compound & theory & remark & result \\
\hline
single Cu adatom on the Ru_0.75Zr_0.25 top layer of Ru(0001) & RPBE & not checked against measurements; the added element's arrangement is assumed & lowest-barrier direction's hop activation energy 0.556 eV \\
Cu self-adatom on Cu(100) with 25 at.% Zn in the outermost layer & DFT (PBEsol) & not checked against measurements; the added element's arrangement is assumed & lowest-barrier direction's hop activation energy 0.615 eV; Ea (exchange mechanism, adatom with surface atom) 0.734 eV \\